Simulation summary

Task: estimate the r2SCAN molecular dynamics result for the recoil ejection of HfCl from the surface of amorphous HfO2 with 6.7 OH per nm², then modified (added HCl: 0.8 per nm²) (E_recoil = 20.41 eV applied to HfCl as a whole along the outward surface normal, 6 Hf-O surface bonds, Hf 3.26 Å below the topmost atom, 1.19 nm² cell, 0 K, single trajectory, desorbing fragment = kicked atoms and any ligands dragged along, minus those lost) (remark: may be off, as the trajectory didn't conserve energy well; a learned potential made the glass).
Answer: magnetic moment within the departing fragment's atomic spheres (at 125.8 fs) 0.00 μB, magnetic moment within the departing fragment's atomic spheres (at 154.3 fs) 0.00 μB, magnetic moment within the departing fragment's atomic spheres (at 182.8 fs) 0.00 μB, magnetic moment within the departing fragment's atomic spheres (at 212.8 fs) 0.00 μB, magnetic moment within the departing fragment's atomic spheres (at 245.8 fs) 0.00 μB and magnetic moment within the departing fragment's atomic spheres (at 283.3 fs) 0.00 μB